Calculated properties

When CaNi4S8 (R-3m) is calculated with DFT-PBE (remark: not the ground state), the enthalpy of formation is -0.48 eV per atom.
We ran CHGNet 0.3.0 (machine-learned potential) on hexagonal rubidium antimonide (+2.4% (0001) biaxial strain) and found that its volume is 51.7 Å³/atom.